triclinic C$_{14}$H$_{16}$N$_{2}$O$_{6}$Zn (#2) / r2SCAN+rVV10 / rate of change of the band gap with pressure: -25.3 meV/GPa / computed change in band gap per unit volumetric strain: 0.32 eV / computed volume deformation potential of the minimum direct band gap: 0.12 eV / bulk modulus of elasticity: 12.6 GPa
rhombohedral Ni$_{3}$TeO$_{6}$ (#146) / r2SCAN+U / rate of change of the band gap with pressure: 21.0 meV/GPa / computed change in band gap per unit volumetric strain: -3.81 eV / computed volume deformation potential of the minimum direct band gap: -4.01 eV / logarithmic derivative of the magnetic moment with respect to volume: 0.05 / bulk modulus of elasticity: 182 GPa